Computed values

Ga4AlP2As3 in R3m by DFT-LDA (remark: without LO-TO splitting) -> highest zone-center phonon frequency 441 cm-1